Calculated properties

## wurtzite gallium(III) nitride, defect pair of a B dopant on a Ga site and a Sc dopant on a Ga site (B<sub>Ga</sub>–Sc<sub>Ga</sub>), charge +1, spin 1/2, about Cs symmetry, nucleus: N with 4 Ga at 1.93 to 1.96 Å, 2.98 Å from the atom with the most spin, mean of 2 alike
HSE06 hybrid DFT results
principal ¹⁴N hyperfine value (smallest in size): 1.33 MHz
principal ¹⁴N hyperfine value (middle in size): 1.34 MHz
principal ¹⁴N hyperfine value (largest in size): 9.15 MHz
core-polarization part of the isotropic ¹⁴N hyperfine coupling: -2.53 MHz

## amorphous Si<sub>2</sub>N<sub>2</sub>O with 1.7 × 10¹⁴ NH<sub>2</sub>/cm², 3.4 × 10¹⁴ OH/cm² and 3.4 × 10¹⁴ NH/cm², etch step (*N)(*O)2SiF + HF(g) → (*O)2SiF2 + *NH (HF breaking the Si-N back bond), reacting Si with initial Si–F 1.59 Å, Si–O 1.62 and 1.62 Å and Si–N 1.70 Å, 1.70 Å bond cleaved, 1.18 nm² supercell
HSE06-D3(BJ)//r²SCAN+rVV10 results
remark: not checked against measurements; its edge-sharing tetrahedra may be unusually reactive; one patch of a glass that a learned potential made; one site of one small amorphous model; the surface is metastable, as it has a lower form
reaction energy (from the separated reactants to the product): -0.59 eV

## amorphous In-Ga-Zn oxide (In:Ga:Zn = 3:2:1), O atom (bonded to 3 In; 2.75 Å from the defect) at an O vacancy holding one H (charge +1; as H on metal; the missing O was bonded to 4 In; nearest metals In at 2.0 Å, In at 2.2 Å, In at 2.2 Å, In at 2.3 Å and Ga at 3.3 Å)
LAK on r²SCAN geometries results
remark: such values missed their lab check; a learned potential made the glass
quadrupole coupling C_Q of ¹⁷O: 5.77 MHz

## amorphous In-Ga-Zn oxide (In:Ga:Zn = 3:1:1), O atom (bonded to 3 In and 1 Ga; 3.26 Å from the defect) at an O vacancy with one H 2.2 Å away (charge -1; as H on metal; the missing O was bonded to 2 In and 1 Zn; the metals nearest to the vacant site are In at 1.6 Å, Zn at 1.7 Å, In at 2.4 Å, Ga at 3.3 Å and In at 3.5 Å)
LAK on r²SCAN geometries results
remark: such values missed their lab check; a learned potential made the glass; it may ionize in a larger cell; metals trap two of the electrons, and in HSE06 such forms are almost never as stable as charge +1
quadrupole coupling C_Q of ¹⁷O: -2.07 MHz

## clean MgO(100) surface, etch step *Mg + *OH + HCl(g) → *Mg-Cl + H2O(g) (HCl turning OH into H2O; once the site has reacted with 1 HCl), simulation box with 1.41 nm² in-plane area
HSE06-D3(BJ)//r²SCAN+rVV10 results
remark: not checked against measurements; a higher saddle may lie on the way; includes a rearrangement after desorption
overall barrier (largest rise from any state to a later one, desorption included): 1.19 eV

## Cl occupying the oxygen site in amorphous 4:1:1 In-Ga-Zn oxide, Fermi level at E<sub>c</sub>, reference states 1/2 Cl<sub>2</sub> and 1/2 O<sub>2</sub>, first shell of the O site before defect formation: Ga 2.00 Å, Zn 2.07 Å, In 2.27 Å, In 2.30 Å
r2SCAN meta-GGA results
remark: a learned potential made the glass; not checked against measurements; one site in one model
formation energy (charge +1): 0.75 eV

## Ge-Si bond breaking by OH⁻(aq) in SiGe modeled as a Ge(SiH<sub>3</sub>)(OH)<sub>2</sub>-SiH<sub>3</sub> cluster, associative path, 1 extra explicit water, 1 M etchant
ωB97M-V/SMD//B3LYP-D4 results
remark: this method missed its lab check; with so few waters the barrier may be far off; ωB97M-V's barriers for Ge and SiGe are far above those from measured etch rates
gas-phase electronic part of the Gibbs energy barrier at 25 °C: 43.4 kJ/mol
continuum solvation part of the Gibbs energy barrier at 25 °C: 29.0 kJ/mol
zero-point part of the Gibbs energy barrier at 25 °C: -14.6 kJ/mol
thermal enthalpy part of the Gibbs energy barrier at 25 °C: -2.0 kJ/mol
entropic (-TΔS) part of the Gibbs energy barrier at 25 °C: 3.4 kJ/mol

## gas-phase abstraction SiH(N(CH3)2)3 + O → Si(N(CH3)2)3 + OH
ωB97X-D3(BJ) results
reaction entropy at 298 K and 1 bar: 42.9 J/(mol K)
zero-point contribution to the reaction enthalpy: -3.4 kJ/mol

## Pca2₁ HfO<sub>2</sub> with Y on 6.25% and V on 6.25% of the cation sites, zero external stress, one Hf<sub>28</sub>Y<sub>2</sub>V<sub>2</sub>O<sub>64</sub> SQS supercell, one domain, index 1 for the long axis and 3 for the polar axis, pointing along P relative to fluorite
r2SCAN meta-GGA results
remark: not checked against measurements; functionals disagree widely
piezoelectric constant e33: -1.93 C/m²

## uncovered (0001) face of cobalt, F atom (bonded to 3 Co of the surface; one of 2 alike) of reacted SF4 (split into F2S (on Co) and 2 × F (on Co)), areal coverage of 1.19 per square nanometer
r²SCAN ΔSCF on r²SCAN+rVV10 geometries results
remark: its lab check passed, but had no case like this; other products may be lower
core-level F 1s binding energy (from the Fermi level, calibrated to one measured line): 683.76 eV

## hydroxylated m-HfO<sub>2</sub>(-111) (2.3 terminal OH and 2.3 μ-OH per nm²), band of the Hf-N stretch of NH bonded to C and Hf (mixed with the skeletal bend at CH bonded to two C; bend of NH bonded to C and Hf; the higher in wavenumber of 2 such; one mode per cell) at the reacting site after the step OH* + aniline → NHPh* + H2O, computational cell 1.3 nm² in area
r²SCAN+rVV10 results
remark: the product may have lower forms
mean length of the stretching bonds: 2.137 Å
Cartesian force constant between the bond's two atoms (along the bond): 9.2 eV/Å²
share of the named motion in the band: 26 %

## the reaction CHCCHCHCHC* → CCHCHCHCC* + H* on Al/Ru-terminated RuAl(110)
r²SCAN+rVV10//rev-vdW-DF2 results
remark: the same calculation in rev-vdW-DF2 missed its lab check; the slab's lower magnetic state isn't used
activation barrier from the adsorbed reactant: 1.00 eV

## Sn substitution at W paired with a neighbouring H adatom, free-standing 2D 2H-WS<sub>2</sub>
rev-vdW-DF2 results
remark: the same atoms are lower as another defect; such values missed their lab check
transition level above valence band (+1/0): 0.06 eV
transition level below conduction band (+1/0): 1.81 eV
transition level relative to the vacuum level (+1/0): -5.87 eV
transition level above valence band (0/-1): 0.96 eV
transition level below conduction band (0/-1): 0.91 eV
transition level relative to the vacuum level (0/-1): -4.97 eV

## gaseous AlH(NEtMe), name: (ethylmethylamido)hydridoaluminium
G0W0@ωB97X-D3(BJ)//ωB97X-D3(BJ) results
remark: not checked against measurements
binding energy of occupied level 1 (counted from the highest, with levels of like energy grouped): 7.7 eV
binding energy of occupied level 2 (counted from the highest, with levels of like energy grouped): 8.7 eV
binding energy of occupied level 3 (counted from the highest, with levels of like energy grouped): 11.2 eV
binding energy of occupied level 4 (counted from the highest, with levels of like energy grouped): 11.6 eV
binding energy of occupied level 5 (counted from the highest, with levels of like energy grouped): 12.6 eV
binding energy of occupied level 6 (counted from the highest, with levels of like energy grouped): 12.7 eV

## 1T-hafnium disulphide [P-3m1, No. 164], Na dopant on a Hf site (Na<sub>Hf</sub>), μ<sub>i</sub> = μ<sub>i</sub>(pure element) for every species
rev-vdW-DF2 with HSE06 band edges results
remark: not checked against measurements
formation energy with Fermi level in mid gap: 4.56 eV
most stable charge with Fermi level in mid gap: -3 e

## polar orthorhombic (Pca21) Hf<sub>0.5</sub>Zr<sub>0.5</sub>O<sub>2</sub> with Al on 6.25% of the cation sites and F on 3.12% of the anion sites, zero pressure, single Hf<sub>15</sub>Zr<sub>15</sub>Al<sub>2</sub>O<sub>62</sub>F<sub>2</sub> SQS realization, uniform (no nucleation or domain walls) switching via Pbcm with through-plane O displacement past the cations
DFT-LDA results
remark: not checked against measurements
switching barrier: 133.3 meV per formula unit
energy of the reversed state relative to the start, with the dopants left in place: 2.5 meV per formula unit
spontaneous polarization (half the charge switched along c): 70.5 μC/cm²

## bare Re(0001), ordered monolayer of the phosphonic acid C12H27O3P (R-PO(OH)2 → RPO3H* + ½ H2, R = dodecyl), 5.08 molecules per nm², 1 per cell
optB88-vdW on rev-vdW-DF2 geometries results
remark: not checked against measurements; noisy by about 0.05 eV
work function of the uncoated surface: 5.25 eV

## ordered Hf<sub>0.5</sub>Zr<sub>0.5</sub>O<sub>2</sub> [Pc, No. 7], Ag dopant on a Hf site (Ag<sub>Hf</sub>), defect with net charge -1 in the polar orthorhombic polymorph, (001) planes occupied alternately by hafnium and zirconium
r2SCAN meta-GGA results
remark: such values missed their lab check, which had only other elements
initial-state Hf 4f binding-energy shift from the perfect crystal (one atom 3.7 Å from the defect's centre): -0.32 eV

## h-boron nitride, N-on-B antisite (N<sub>B</sub>), net magnetization 1 μB (q = +1), 0 μB (q = 0)
DD-r²SCAN results
mass-weighted displacement ΔQ between the charge states (+1/0): 1.81 amu^½ Å
largest displacement of an atom between the charge states (+1/0): 0.41 Å

## hexagonal lanthanum(III) oxide, defect pair of a Hf dopant on a La site and an O self-interstitial (Hf<sub>La</sub>–O<sub>i</sub>), charge +1, on the O site with 6 La at 2.73 Å, atom: Hf with 6 O at 2.06 to 2.24 Å, part of the defect
r2SCAN meta-GGA results
Bader charge of Hf (ground state): 2.56 e

## reaction Ru(EtCp)(dmpd)* + O* → Ru(CH3C(CH2)CHC(CH2)CH2)(EtCp)* + OH* on Ru(10-15), dmpd: 2,4-dimethylpentadienyl
harmonic transition-state theory on r²SCAN+rVV10//rev-vdW-DF2 results
remark: the same calculation in rev-vdW-DF2 missed its lab check on barriers; an adsorbate's ring lies on the surface, and has nearly left its metal; the barrier may be far too high, as the path may not begin at the reactant's lowest pose
log10 of the backward rate constant in s⁻¹ (300 °C, per site at unit coverages): -11.0

## free-standing α-Al<sub>2</sub>O<sub>3</sub>(0001) slab (corundum, R-3c) with 7 cation layers, clean 2×2 slab cell, 1 Ga replacing Al per 78 Å² cell, dopants in the surface cation layer, indices w.r.t. the 4.8 × 4.8 × 13.0 Å cell
one-shot HSE06 on r²SCAN+rVV10 orbitals and geometries results
remark: not checked against measurements; the k-mesh can miss a band edge
ionisation energy (face near the dopants): 7.44 eV
ionisation energy (far face): 7.47 eV
electron affinity (face near the dopants): 1.34 eV
electron affinity (far face): 1.37 eV
calculated band gap (counting any surface states): 6.10 eV

## (101) face of alpha-cristobalite SiO<sub>2</sub> carrying 4.9 hydroxyls per square nanometre as single silanols, intact adsorbed AlH3(NMe3), areal coverage of 0.61 per square nanometer
r²SCAN on r²SCAN+rVV10 geometries results
shift of the vacuum level by the adsorbate (relative to the adsorbate-free surface): -0.52 eV

## prereaction complex for the ligand exchange TiH<sub>3</sub>Cl(g) + SiH<sub>4</sub>(g) → TiH<sub>4</sub>(g) + SiH<sub>3</sub>Cl(g), singlet spin state
ωB97X-D3(BJ) results
H-Si Mayer bond order (additional bond between the two reactants): 0.30
total Hirshfeld charge on the first reactant's atoms: -0.15 e

## Mg3CdTe4 [P-43m], Gd on Cd's site, an ordered alloy, with the pure elements as reservoirs
rev-vdW-DF2 with HSE06 band edges results
remark: the guest's 4f shell is frozen; not checked against measurements
formation energy with Fermi level in mid gap: -1.28 eV
most stable charge with Fermi level in mid gap: 1 e

## a-In–Ga–Zn–O with cation ratio In:Ga:Zn = 1:3:6, O atom (bonded to 2 Ga and 2 Zn; 2.97 Å from the defect) at an O vacancy holding one H (charge +1; as H on metal; the missing O was bonded to 2 Ga and 2 Zn; nearest metals Zn at 1.8 Å, Ga at 1.9 Å, Ga at 2.4 Å, Zn at 2.4 Å and Ga at 3.5 Å)
LAK on r²SCAN geometries results
remark: such values missed their lab check; a learned potential made the glass
quadrupole coupling C_Q of ¹⁷O: -2.21 MHz

## rearranged form of bare C54-TiSi2(001), after adsorbing 11.5 O per nm², reaction O(g) → O(surface), 1.57 nm² cell
r²SCAN+rVV10 results
remark: not checked against measurements; a rebuilt layer, which a real surface needn't reach; r2SCAN+rVV10's magnetism here may be an artefact
mean reaction energy (from zero up to this coverage): -7.04 eV

## amorphous InGaZnO<sub>4</sub> with a low mass density of 5.24 g cm⁻³, H that isn't a hydroxyl's at an O vacancy holding one H (charge 0; with one electron trapped on metals)
HSE06 on r²SCAN geometries results
remark: not checked against measurements; a learned potential made the glass; such forms are almost never the stable ones; some sites may ionize in a larger cell; some sites aren't minima in HSE06; some sites have a separate and much higher structure than the next lower charge's
isotropic ¹H hyperfine coupling (mean over the 6 sites where it's bonded to 1 Ga and 1 Zn): 16 MHz
isotropic ¹H hyperfine coupling (mean over the 9 sites where it's bonded to 1 In and 1 Zn): 85 MHz
isotropic ¹H hyperfine coupling (mean over the 5 sites where it's bonded to 2 Zn): 67 MHz

## C on N's site with added H near the interface of Al2O3 on GaN(0001), distance from interface 2 6.1 Å, within GaN, (000-1) N-face in contact with Al<sub>2</sub>O<sub>3</sub>
TASK results
remark: one site in one model; one charge is only metastable; the passivant doesn't stay bonded at the defect; the same calculation in HSE06 missed its lab check
transition level above valence band of GaN (+1/0): -0.78 eV

## AlHI* → AlH* + I* over the clean Al-terminated D023-ZrAl<sub>3</sub>(110) surface
optB88-vdW//rev-vdW-DF2 results
remark: this method puts whole depositions too far uphill
reaction energy (each species adsorbed separately): -0.11 eV

## bixbyite yttrium(III) oxide, Cu dopant on an Y site (Cu<sub>Y</sub>), at the Y site with 6 O neighbors (average distance 2.28 Å), spin moment 2 μB in the +2 charge state and 1 μB in the +1 charge state
HISS results
remark: the same atoms are lower as another defect; the host itself traps this carrier about as well; this method missed its lab check
transition level above valence band (+2/+1): 0.98 eV
transition level below conduction band (+2/+1): 5.44 eV

## zinc-blende gallium(III) arsenide [F-43m, No. 216], defect pair of a Sn dopant on a Ga site and an As-site vacancy (Sn<sub>Ga</sub>–V<sub>As</sub>), net magnetization 0 μB (q = 0), 1 μB (q = -1)
DD-r²SCAN results
remark: the same atoms are lower as another defect; such values missed their lab check
vertical photoionization energy (electron release from charge -1): 0.60 eV
vertical emission energy if radiative (hole capture at charge -1): 0.74 eV